{"formula": "LaPd4Al6", "sg": "P-6m2", "xc": "r²SCAN", "La 5d projected DOS at the Fermi level (states/eV per La atom)": 0.75, "La 4f projected DOS at the Fermi level (states/eV per La atom)": 0.077, "Pd 4d projected DOS at the Fermi level (states/eV per Pd atom)": 0.19, "Al 3p projected DOS at the Fermi level (states/eV per Al atom)": 0.31}
{"formula": "intermetallic Sr2PdZn5", "sg": "Cmcm", "xc": "r²SCAN", "d_NN(Zn–Zn) [angstrom]": 2.51, "minimum palladium–zinc bond distance d_min [angstrom]": 2.59, "minimum strontium–palladium bond distance d_min [angstrom]": 3.16, "minimum strontium–zinc bond distance d_min [angstrom]": 3.19}